First-principles data

1. monolayer of SnTe isostructural with SnS, -2% strain in the AC direction, ZZ lattice constant fixed, relaxed from a polar geometry: r2SCAN+rVV10 (remark: not checked against measurements) valence band maximum relative to the vacuum above (at 0.80 of the way from Γ to X) -4.110 eV, conduction band minimum relative to the vacuum above (at 0.83 of the way from Γ to X) -3.288 eV
2. 5-layer stack of BN in Ab Ba Cb Bc Cb stacking, atomic planes listed from the bottom, A/B/C for anions and a/b/c for cations: HSE06 on r2SCAN+rVV10 geometries (remark: not checked against measurements) energy of the top of the valence band measured from the vacuum level on the upper side, at 0.93 of the distance from Γ to K -6.622 eV, fraction of the VBM state localized on layer 1 from the bottom 0.00 %, fraction of the VBM state localized on layer 2 from the bottom 2 %, fraction of the VBM state localized on layer 3 from the bottom 22 %, fraction of the VBM state localized on layer 4 from the bottom 43 %, fraction of the VBM state localized on layer 5 from the bottom 33 %
3. a 4-layer stack of WS2 in AbA BcB CbC BaB stacking, sites lettered from the bottom, anions in capitals: rev-vdW-DF2 with spin-orbit coupling (remark: not checked against measurements) VB edge position at Γ relative to E_vac on the upper side -5.440 eV, fraction of the VBM state localized on layer 1 from the bottom 7 %, fraction of the VBM state localized on layer 2 from the bottom 35 %, fraction of the VBM state localized on layer 3 from the bottom 43 %, fraction of the VBM state localized on layer 4 from the bottom 15 %, CB edge position (0.53 of the way from the zone centre to K) vs. top vacuum level -4.411 eV
4. a 5-layer stack of MoS2 in AbA BcB CbC BaB AcA stacking, sites lettered from the bottom, anions in capitals: HSE06 on r2SCAN+rVV10 geometries (remark: not checked against measurements) VB edge position at Γ relative to E_vac on the upper side -5.835 eV, fraction of the VBM state localized on layer 1 from the bottom 2 %, fraction of the VBM state localized on layer 2 from the bottom 12 %, fraction of the VBM state localized on layer 3 from the bottom 31 %, fraction of the VBM state localized on layer 4 from the bottom 41 %, fraction of the VBM state localized on layer 5 from the bottom 14 %
5. 1L-MoS2 on polar 1L-CuInP2Se6, 2×2 MoS2 on the Cu-free side of a 1×1 polar layer, the latter strained to match with its dipole pointing away from the interface: rev-vdW-DF2 with spin-orbit coupling (remark: not checked against measurements) valence band maximum relative to the vacuum above (at Γ in the supercell's folded zone) -5.785 eV, fraction of the VBM state localized on layer 1 from the bottom 100 %, fraction of the VBM state localized on layer 2 from the bottom 0.00 %, CBM at Γ of the folded supercell Brillouin zone, referenced to the top vacuum level -4.820 eV, layer-projected weight of the conduction band minimum (CBM) on layer 1 from the bottom 96 %, layer-projected weight of the conduction band minimum (CBM) on layer 2 from the bottom 4 %
6. a 5-layer stack of WSe2 in AbA BcB CbC BcB AbA stacking, sites lettered from the bottom, anions in capitals: optB86b-vdW (remark: not checked against measurements) energy of the valence band top measured from the vacuum level above -5.008 eV, conduction-band minimum (CBM) measured from the upper-surface vacuum level -3.943 eV
7. a 4-layer stack of MoSe2 in AbA CaC AcA CaC stacking, sites lettered from the bottom, anions in capitals: optB86b-vdW (remark: not checked against measurements) energy of the valence band top measured from the vacuum level above -5.205 eV, conduction-band minimum (CBM) measured from the upper-surface vacuum level -4.249 eV
8. an antiparallel bilayer of WSi2N4 in AbBcBbA CbBaBbC stacking, sites lettered from the bottom, anions in capitals: rev-vdW-DF2 (remark: not checked against measurements) energy of the valence band top measured from the vacuum level above -5.321 eV, conduction-band minimum (CBM) measured from the upper-surface vacuum level -3.276 eV
9. bilayer of MoSSe (S-Mo-Se from the bottom) in AbA BaB stacking, atomic planes listed from the bottom, A/B/C for anions and a/b/c for cations: rev-vdW-DF2 (remark: not checked against measurements) energy of the valence band top measured from the vacuum level above -4.738 eV, conduction-band minimum (CBM) measured from the upper-surface vacuum level -3.847 eV
10. a stack of WS2, MoS2 and WS2 (bottom to top) in AbA CaC AbA stacking, sites lettered from the bottom, anions in capitals, strained to a common lattice: HSE06 on r2SCAN+rVV10 geometries (remark: not checked against measurements) VB edge position at Γ relative to E_vac on the upper side -5.746 eV, fraction of the VBM state localized on layer 1 from the bottom 27 %, fraction of the VBM state localized on layer 2 from the bottom 46 %, fraction of the VBM state localized on layer 3 from the bottom 27 %, EC(K) − E_vac,top -4.258 eV, layer-projected weight of the conduction band minimum (CBM) on layer 1 from the bottom 0.00 %
11. stack of α-In2Se3 (fourfold side down), α-In2Se3 (fourfold side up) and α-In2Se3 (fourfold side down) (bottom to top) in AbBcA BcAaB AbBcA stacking, atomic planes listed from the bottom, A/B/C for anions and a/b/c for cations: rev-vdW-DF2 (remark: not checked against measurements) energy of the valence band top measured from the vacuum level above -6.397 eV, conduction-band minimum (CBM) measured from the upper-surface vacuum level -6.075 eV
12. stack of MoSe2, MoSe2 and WSe2 (bottom to top) in AbA BaB CbC stacking, sites labeled bottom to top, uppercase for anions and lowercase for cations, strained to the same lattice parameter: LDA (remark: not checked against measurements) energy of the valence band top measured from the vacuum level above -5.121 eV, conduction-band minimum (CBM) measured from the upper-surface vacuum level -4.160 eV